Simulation summary

When the rock-salt HfC(110) surface (Fm3̄m, no. 225) (8.2 Å slab) is calculated with DFT-PBE, the density of states N(E) averaged over approximately EF ± 0.2 eV is 0.423 states/eV per atom. We ran DFT-PBEsol on CoPdGe (P4/nmm, no. 129) and found that its density of states N(E) averaged over approximately EF ± 0.2 eV is 0.972 states/eV per atom, its electron spin polarization in an energy window around EF is -57.92 % and its maximum atom-resolved spin moment is 0.513 Bohr magnetons. When the Zr₂CN(110) surface (P4/mmm, no. 123) (7.0 Å slab) is calculated with DFT-PBE, the density of states N(E) averaged over approximately EF ± 0.2 eV is 0.289 states/eV per atom. We ran WC on the SnSi₄C₃Ge₂(112̄0) surface (R3m, no. 160) (7.0 Å slab) and found that its density of states N(E) averaged over approximately EF ± 0.2 eV is 0.209 states/eV per atom. When the LiMnAs(100) surface (P4/nmm, no. 129) (3.8 Å slab) is calculated with DFT-PBEsol (remark: not the ground state), the density of states N(E) averaged over approximately EF ± 0.2 eV is 0.739 states/eV per atom, the electron spin polarization in an energy window around EF is -27.31 % and the maximum atom-resolved spin moment is 2.796 Bohr magnetons. When the MnFePtGa(110) surface (F4̄3m, no. 216) (4.2 Å slab) is calculated with DFT-PBE, the density of states N(E) averaged over approximately EF ± 0.2 eV is 1.272 states/eV per atom, the electron spin polarization in an energy window around EF is -58.67 % and the maximum atom-resolved spin moment is 3.660 Bohr magnetons. We ran DFT-PBE on the AuAg₃(0001) surface (P6₃/mmc, no. 194) (7.2 Å slab) (remark: doubtful) and found that its density of states N(E) averaged over approximately EF ± 0.2 eV is 0.476 states/eV per atom. We ran DFT-PBE on the MoGeSi(100) surface (Cmmm, no. 65) (4.6 Å slab) and found that its density of states N(E) averaged over approximately EF ± 0.2 eV is 0.659 states/eV per atom.